{"formula": "C11b AlCr2", "xc": "SevenNet-l3i5 (machine-learned potential)", "lowest ω_opt(Γ) (< 0 if imaginary) [1/cm]": 149.8}
{"formula": "CoCu3", "sg": "Fm-3m", "xc": "EAM (force field)", "lowest ω_opt(Γ) (< 0 if imaginary) [1/cm]": 185.1}
{"formula": "AuLi3", "sg": "Fm-3m", "xc": "vdW-DF2", "lowest ω_opt(Γ) (< 0 if imaginary) [1/cm]": 156.4}
{"formula": "BInMg3", "sg": "Pm-3m", "xc": "DFT-PBE", "lowest ω_opt(Γ) (< 0 if imaginary) [1/cm]": 99.44}
{"formula": "Ga3P2Sb", "sg": "P3m1", "xc": "DFT-PBEsol", "lowest ω_opt(Γ) (< 0 if imaginary) [1/cm]": 49.21}
{"formula": "Co2Fe2NiPd", "sg": "P4/mmm", "xc": "MACE-MPA-0 (machine-learned potential)", "lowest ω_opt(Γ) (< 0 if imaginary) [1/cm]": 106.6}
{"formula": "GeN8Sn5", "sg": "F-43m", "xc": "PET-OMAD-S (machine-learned potential)", "lowest ω_opt(Γ) (< 0 if imaginary) [1/cm]": 94.37}
{"formula": "titanium dioxide", "sg": "P3221", "xc": "rigid-ion Morse (force field)", "lowest ω_opt(Γ) (< 0 if imaginary) [1/cm]": 24.80}
{"formula": "Li2HfMoO6", "sg": "R3", "xc": "CHGNet 0.3.0 (machine-learned potential)", "lowest ω_opt(Γ) (< 0 if imaginary) [1/cm]": 93.55}
{"formula": "hafnia", "sg": "P42/nmc", "case": "-1% biaxial strain in the (001) plane", "xc": "DFT-PBE", "lowest ω_opt(Γ) (< 0 if imaginary) [1/cm]": 80.46}
{"formula": "Mo2W", "sg": "P-3m1", "case": "+2.4% uniaxial strain along [0001]", "xc": "DFT-r2SCAN", "lowest ω_opt(Γ) (< 0 if imaginary) [1/cm]": 187.6}
{"formula": "antiperovskite Cr3GaN", "xc": "DFT-r2SCAN", "lowest ω_opt(Γ) (< 0 if imaginary) [1/cm]": 94.03}
{"formula": "LiNbO3", "sg": "Amm2", "observed": "LiNbO3 (R3c): electronic permittivity 4.5 (single crystal, at 1060 nm, square of refractive index at 1.06 um)", "xc": "DFT-PBEsol", "lowest ω_opt(Γ) (< 0 if imaginary) [1/cm]": -147.0, "mean clamped-ion dielectric constant": 4.926}
{"formula": "AlB2InN4", "sg": "P-4m2", "xc": "PET-OMat-S (machine-learned potential)", "lowest ω_opt(Γ) (< 0 if imaginary) [1/cm]": 132.0}
{"formula": "indium monosulfide", "sg": "C2/m", "case": "+1% biaxial strain in the (001) plane, other dimensions held", "xc": "r²SCAN+rVV10", "lowest ω_opt(Γ) (< 0 if imaginary) [1/cm]": 64.49}
{"formula": "AlAs2Ga", "sg": "P3m1", "xc": "PBE+D3(BJ)", "lowest ω_opt(Γ) (< 0 if imaginary) [1/cm]": 61.39}
{"formula": "AlAs2PZn3", "sg": "P-6m2", "xc": "PET-OMAD-S (machine-learned potential)", "lowest ω_opt(Γ) (< 0 if imaginary) [1/cm]": -68.65}
{"formula": "AlCGaO", "sg": "R3m", "xc": "MACE-MPA-0 (machine-learned potential)", "lowest ω_opt(Γ) (< 0 if imaginary) [1/cm]": 132.9}
{"formula": "molybdenum diselenide", "case": "2D slab, +1% uniaxial strain along a shortest lattice vector", "xc": "PET-MAD-S 1.6 (machine-learned potential)", "lowest ω_opt(Γ) (< 0 if imaginary) [1/cm]": 154.1}
{"formula": "copper antimony disulfide", "sg": "P3m1", "xc": "DFT (LDA)", "lowest ω_opt(Γ) (< 0 if imaginary) [1/cm]": 21.48}
{"formula": "As2GaSb", "sg": "P3m1", "xc": "PBE+D3(BJ)", "lowest ω_opt(Γ) (< 0 if imaginary) [1/cm]": 18.35}
{"formula": "trigonal tellurium", "xc": "DFT-PBE", "lowest ω_opt(Γ) (< 0 if imaginary) [1/cm]": 81.50}
{"formula": "TaPtS4", "sg": "P2/m", "xc": "PBE+D3(BJ)", "lowest ω_opt(Γ) (< 0 if imaginary) [1/cm]": -106.7}
{"formula": "O6TeW", "sg": "P4/mmm", "xc": "PET-OMat-S (machine-learned potential)", "lowest ω_opt(Γ) (< 0 if imaginary) [1/cm]": 53.19}
{"formula": "AsCd2I", "sg": "R-3m", "xc": "PET-MAD-S 1.6 (machine-learned potential)", "lowest ω_opt(Γ) (< 0 if imaginary) [1/cm]": -26.85}
{"formula": "Hf3O8Zr", "sg": "I-42m", "xc": "DFT-PBE", "lowest ω_opt(Γ) (< 0 if imaginary) [1/cm]": 37.32}
{"formula": "Fe6MnPd", "sg": "P4/mmm", "xc": "MACE-MPA-0 (machine-learned potential)", "lowest ω_opt(Γ) (< 0 if imaginary) [1/cm]": 113.9}
{"formula": "Hg2S3SeZn2", "sg": "P3m1", "xc": "Stillinger-Weber (force field)", "lowest ω_opt(Γ) (< 0 if imaginary) [1/cm]": 38.55}
{"formula": "BN", "sg": "Fmm2", "case": "-2.4% uniaxial strain along [100]", "xc": "DFT (LDA)", "lowest ω_opt(Γ) (< 0 if imaginary) [1/cm]": 749.3}
{"formula": "alpha-magnesium antimonide", "case": "+1.6% uniaxial strain along [0001], other dimensions held", "xc": "PET-OMat-S (machine-learned potential)", "lowest ω_opt(Γ) (< 0 if imaginary) [1/cm]": 70.11}
{"formula": "potassium selenide", "sg": "P63/mmc", "case": "at 0.5 GPa", "xc": "DFT-PBE", "lowest ω_opt(Γ) (< 0 if imaginary) [1/cm]": 30.27}
{"formula": "zinc-blende SiGe", "sg": "F-43m", "case": "+1.2% biaxial strain in the (110) plane", "xc": "PET-MAD-S 1.6 (machine-learned potential)", "lowest ω_opt(Γ) (< 0 if imaginary) [1/cm]": 399.9}